Calculated properties

bare CoSi2(111) slab whose topmost trilayer is Si–Co–Si, surface Si atom (bonded to 3 Co and 3 Si, and to N of the adsorbate; level with the adsorbate-free surface's top heavy atom) beside intact adsorbed HNEtMe, surface concentration Γ = 0.91 nm⁻² / r2SCAN+rVV10 / shortest Si–Co bond length 2.27 Å / largest bond length d(Si–Co) 2.30 Å / shortest Si-Si bond distance 2.58 Å / max. Si-Si bond distance 2.59 Å / d(Si–N_ads) 1.96 Å